[r²SCAN] YC [Pnma]: ΔEf = -0.31 eV/atom
[HSE] Mg6SiN2Se [P4/mmm]: ΔEf = -0.71 eV/atom
[r²SCAN] BaMgSnS4 [I-4]: ΔEf = -1.41 eV/atom
[r²SCAN] MgTi4C2S [P-6m2]: ΔEf = -0.98 eV/atom
[HSE] BiSrNaF₆ [P3]: ΔEf = -3.10 eV/atom
[r²SCAN] LuGaC [Cmcm]: ΔEf = -0.48 eV/atom
[BEEF-vdW] Cu₈Li₁₅As₆ [R-3m]: ΔEf = -0.41 eV/atom
[r²SCAN+rVV10] Ru₂WVTa₄ [I4/mmm]: ΔEf = -0.33 eV/atom
[r²SCAN] Ba₁₃K₂S₁₄ [I4/m]: ΔEf = -2.26 eV/atom
[r²SCAN] ThAsSe [P4/nmm]: ΔEf = -1.64 eV/atom
[r²SCAN+rVV10] HgBaSbP [P4/nmm]: ΔEf = -0.62 eV/atom
[r²SCAN] Ga₂SrAs₂ [P6₃/mmc]: ΔEf = -0.78 eV/atom
[r²SCAN+rVV10] Bi₅NaS₈ [C2/m]: ΔEf = -0.57 eV/atom
[r²SCAN+rVV10] NaAgSe [Pnma]: ΔEf = -0.73 eV/atom
[r²SCAN] Ca3InAs3 [Pnma]: ΔEf = -1.19 eV/atom
[r²SCAN] TaBiSr₂O₆ [P2₁]: ΔEf = -2.75 eV/atom
[r²SCAN] TlTcO4 [I41/a]: ΔEf = -1.47 eV/atom
[r²SCAN] nickel digermanide [Cmce]: ΔEf = -0.09 eV/atom
[r²SCAN] CsAsO2 [P-4]: ΔEf = -1.58 eV/atom
[LDA] InHg₂Li [Fm-3m]: ΔEf = -0.27 eV/atom
[GGA-PBE] PbInIr₃S₂ [R-3m]: ΔEf = -0.21 eV/atom
[HSE] HfSrN₂ [P4/nmm]: ΔEf = -1.44 eV/atom
[GGA-PBEsol] ZnCdSrO₃ [Cc]: ΔEf = -1.75 eV/atom
[r²SCAN] Bi₂AuLa [P4/nmm]: ΔEf = -0.72 eV/atom